Computed values

Crystal & Space group & System & Theory & Remark & Result \\
\hline
tetragonal intermetallic VCo₃Al₂ & #123 & - & mBEEF & - & N(E) within ~0.2 eV of EF 0.568 states/eV per atom; spin polarization near EF 69.24 %; largest atomic spin magnetic moment 1.056 Bohr magnetons \\
tetragonal intermetallic CaAlLaAg & #99 & on the lattice of CaMgLaAg & DFT-r2SCAN & doubtful & N(E) within ~0.2 eV of EF 0.656 states/eV per atom; Fermi-surface average of vF 2.762 10⁵ m/s \\
Al2NP & P-4m2 & -2.4% uniaxial strain along [100], other dimensions held & DFT-PBEsol & doubtful: the average over energy may be far from the value at the Fermi level itself, and can even change the other way & N(E) within ~0.2 eV of EF 0.125 states/eV per atom \\
CsAgAsCl6 & C2 & +0.5% uniaxial strain along [001] & DFT-r2SCAN & doubtful: the average over energy may be far from the value at the Fermi level itself, and can even change the other way & N(E) within ~0.2 eV of EF 0.581 states/eV per atom \\
tetragonal Sc₄CS₃ & #139 & - & r2SCAN+SOC & - & N(E) within ~0.2 eV of EF 0.361 states/eV per atom \\
cubic TiRu₂Ge (titanium ruthenium germanide) & #225 & - & DFT-PBEsol & - & N(E) within ~0.2 eV of EF 0.046 states/eV per atom; Hill-averaged shear modulus GH 127.2 GPa; Young's modulus (Voigt–Reuss–Hill average) 326.8 GPa; elastic modulus C11 439.3 GPa; elastic modulus C12 159.6 GPa; elastic modulus C44 119.4 GPa \\
hexagonal intermetallic ScHf₃Nb₂ & #189 & - & DFT (LDA) & - & N(E) within ~0.2 eV of EF 1.245 states/eV per atom \\
tetragonal intermetallic PdAuZn & #107 & +2.25% biaxial strain in the (001) plane & MS-PBEl & - & N(E) within ~0.2 eV of EF 0.314 states/eV per atom; Fermi-surface average of vF 8.299 10⁵ m/s; E_strained − E_unstrained 2.501 meV per atom; ⟨σ∥⟩ (tension positive) 0.443 GPa \\
trigonal intermetallic RuIr₂Ag & #156 & - & DFT (LDA) & - & N(E) within ~0.2 eV of EF 1.171 states/eV per atom; Fermi-surface average of vF 3.396 10⁵ m/s \\
SrRhP & P63/mmc & - & DFT-r2SCAN & - & N(E) within ~0.2 eV of EF 0.824 states/eV per atom; ħω_p (directional average) 5.657 eV; unscreened plasma energy in the basal plane 6.853 eV; intraband plasma energy for polarisation parallel to the c axis 1.436 eV; direction-averaged ρλ 9.096 10⁻¹⁶ Ω m²; basal-plane ρλ 6.247 10⁻¹⁶ Ω m² \\
NbMoSi4 & C2/m & at 1.5 GPa & DFT-HSE06 & - & N(E) within ~0.2 eV of EF 0.224 states/eV per atom \\
cubic intermetallic MnRhPtSn & #216 & - & r2SCAN-L & - & N(E) within ~0.2 eV of EF 0.736 states/eV per atom; Fermi-surface average of vF 4.476 10⁵ m/s; spin polarization near EF -32.91 %; largest atomic spin magnetic moment 3.966 Bohr magnetons \\
orthorhombic intermetallic RhPt₂Zn & #65 & -3% biaxial strain in the (001) plane & DFT-PBEsol & - & N(E) within ~0.2 eV of EF 0.786 states/eV per atom; Fermi-surface average of vF 4.807 10⁵ m/s; E_strained − E_unstrained 37.36 meV per atom; ⟨σ∥⟩ (tension positive) -13.35 GPa \\
orthorhombic intermetallic AgCuAl₂ & #47 & - & DFT (LDA) & - & N(E) within ~0.2 eV of EF 0.328 states/eV per atom; Fermi-surface average of vF 9.334 10⁵ m/s \\
Cu4As & I4/m & - & DFT-HSE06 & - & N(E) within ~0.2 eV of EF 0.244 states/eV per atom \\
trigonal intermetallic Fe₇Al₂ & #164 & - & SCAN+rVV10 & - & N(E) within ~0.2 eV of EF 0.512 states/eV per atom; spin polarization near EF -36.51 %; largest atomic spin magnetic moment 2.544 Bohr magnetons \\
CaPtN & P42/mmc & +4.5% biaxial strain in the (110) plane & DFT-r2SCAN & - & N(E) within ~0.2 eV of EF 0.282 states/eV per atom; E_strained − E_unstrained 21.85 meV per atom; ⟨σ∥⟩ (tension positive) 4.385 GPa \\
hexagonal erbium dialuminide (ErAl₂) & #191 & - & DFT-r2SCAN & doubtful & N(E) within ~0.2 eV of EF 0.791 states/eV per atom; Fermi-surface average of vF 3.021 10⁵ m/s; spin polarization near EF -51.68 % \\
hexagonal intermetallic ScIrGa & #187 & - & DFT (LDA) & - & N(E) within ~0.2 eV of EF 0.589 states/eV per atom; Fermi-surface average of vF 4.670 10⁵ m/s \\
hcp rhodium metal & #194 & - & PBEsol+SOC & - & N(E) within ~0.2 eV of EF 1.668 states/eV per atom \\
tetragonal intermetallic SrAg₂Sn₂ & #139 & - & r2SCAN+SOC & - & N(E) within ~0.2 eV of EF 0.326 states/eV per atom \\
trigonal V₆N (vanadium nitride) & #162 & on the lattice of Mn6N & r2SCAN+rVV10 & - & N(E) within ~0.2 eV of EF 1.151 states/eV per atom \\
CaAg2In & Fm-3m & - & DFT-HSE06 & - & N(E) within ~0.2 eV of EF 0.373 states/eV per atom; Fermi-surface average of vF 9.465 10⁵ m/s \\
tetragonal intermetallic FeCo₂Ga₃ & #123 & - & DFT-PBEsol & - & N(E) within ~0.2 eV of EF 0.632 states/eV per atom; spin polarization near EF -27.07 %; largest atomic spin magnetic moment 0.259 Bohr magnetons \\